DFT results

At the r2SCAN+rVV10 level, the initially clean (0001) facet of α-phase Al2O3 with HF adsorbed to a surface density of 2.9 × 10¹⁴ molecules/cm² (simulation cell with a 1.37 nm² cross-section parallel to the surface) (remark: from a provisional projection) shows a mean F-Al ICOHP for added F bonded to 1 Al of -7.81 eV and a mean ICOBI per F–Al bond, added F with 1 Al neighbors of 0.66.